formula  space group  system  functional  work function φ [eV]
beta-ZrSi  Cmcm, #63  (1 0 0)-oriented surface, film thickness 9.3 Å  HSE06  3.96